crystal, symmetry, system, theory, volume per atom [A^3/atom]
SnWO5, Amm2, -, PBEsol, 14.0
ordered Mg0.6Zn0.2Cd0.2, "Imm2, #44", at 2 GPa, PBEsol, 19.8